* intermetallic NiFe, (110)-oriented slab, thickness ≈ 9 Å, indexed as {100} in the underlying cubic cell, Al substituted for the outermost Fe: DFT (PBE) (remark: doubtful) spin polarization near the Fermi level -37.33 %
* ordered Ta0.5Nb0.5C [R-3m, #166]: r2SCAN meta-GGA DOS within ~0.4 eV of EF 0.328 states/eV per atom